r2SCAN gives missing O atom with H added, near the boundary of amorphous SiO₂ on amorphous InGaZnO₄ (model 2) (1.2 Å into the amorphous InGaZnO4 from interface 1) (remark: one site in one model; the defect moves or rebonds away from this site; a nearby site is lower; a lower structure may be missing; the passivant doesn't stay bonded at the defect; an unsure charge correction; its depth differs with its charge; not checked against measurements) a binding energy (positive if bound) relative to interstitial H 5.0 Å into the amorphous InGaZnO₄, Fermi level at the VBM of amorphous InGaZnO₄ of 1.61 eV and an Eb(H) referenced to H interstitial 5.0 Å inside a-InGaZnO₄, bound > 0, EF = EC of a-InGaZnO₄ of 1.61 eV.